First-principles data

Compound & Space group & Case & Functional & Electron affinity χ [eV] \\
\hline
RbNaHI & P4mm, no. 99 & (1 1 0)-oriented surface, 6.1 Å thick film & PBE+D3(BJ) & 1.39 \\
(010)-oriented monoclinic Ga4InAlAs6 surface & Cm, no. 8 & 6.1 Å thick film & LDA & 5.05 \\
α-MgH2 & P42/mnm & (001) surface, 12.0 Å film & rev-vdW-DF2 & 2.19 \\
KSbSe2 & P2/c & (001) surface, 12.5 Å film & PBE & 3.83 \\
ordered W$_{0.5}$Mo$_{0.5}$Te$_2$ & C2/m, no. 12 & two-dimensional (2D) nanosheet, thickness of 3 layers & PBE & 3.83 \\
BaCd$_2$CTe & P3m1, no. 156 & (11-20)-oriented surface, 4.4 Å thick film & PBE & 2.72 \\
lithium aluminum tetrafluoride (LiAlF$_4$) & P-43m, no. 215 & (1 1 0)-oriented surface, 5.9 Å thick film & PBEsol & 3.02 \\
Na$_2$ZnSnO$_4$ (sodium zinc tin oxide) & C2/m, no. 12 & (0 1 0)-oriented surface, 7.9 Å thick film & PBEsol & 3.81 \\